Calculated properties

Ir₅Pt [Cmmm], (010) facet, t_film = 17.3 Å by vdW-DF-cx -> work function 5.28 eV
Mg₆RhBi₂ [P-62m], (10-10) facet, t_film = 21.1 Å by DFT-HSE06 -> calculated band gap 0.00 eV
LiBa₂CuP₂ [P-6m2], (11-20) facet, t_film = 8.6 Å by DFT-HSE06 -> surface energy 0.69 J/m2
Mg₁₄AgIn [P4/mmm] by DFT-r2SCAN -> lattice constant a 6.261 Å, lattice constant c 8.958 Å
Cs₃SbTe₃ [R3m], Zn on the Sb site, 1 of 4 replaced by DFT-r2SCAN -> substitution energy 0.54 eV
Ga2PSb [I-42d], (110) surface, 8.2 Å film by DFT-HSE06 -> calculated band gap 1.50 eV
Ba5Sr4 [I4/mmm], (100) surface, 7.2 Å film by PET-MAD-S 1.6 (machine-learned potential) -> surface energy 0.34 J/m2
Hf₄C₂SbTe [P-6m2] by r2SCAN+SOC -> density of states within about 0.4 eV of the Fermi level 0.308 states/eV per atom
RhBr₃ [C2/m], two-dimensional crystal, layer count 1 by rVV10 -> calculated smallest direct gap 1.451 eV
LaRuIn [P-62m], (10-10) facet, t_film = 19.3 Å by vdW-DF-cx (remark: doubtful: it includes the strain energy of another functional's geometry) -> surface energy 1.49 J/m2
V₅MoSi₂ [P-4m2], Zr on the vanadium site (site 1 of 2), 1 of 20 replaced by HLE17 -> density of states within about 0.4 eV of the Fermi level 1.183 states/eV per atom
Ba3Pb5O8 [I4mm] by r2SCAN+D3(BJ) -> energy of formation -1.85 eV/atom
alpha-NaVO₃, Cd on the Na site (site 2 of 2), 1 of 8 replaced by mTASK -> net spin moment of the cell 1 μB, largest spin moment on one atom 0.467 μB
LaCoRhPt₃ [Imma] by r2SCAN+rVV10 (remark: not the ground state; doubtful: it includes the strain energy of another functional's geometry) -> energy of formation -0.60 eV/atom
InAl₃As₂Sb₂ [P3m1], (11-20) facet, t_film = 8.5 Å by DFT-HSE06 -> calculated band gap 1.73 eV
rock salt CeO by DFT-PBEsol -> energy of formation -2.94 eV/atom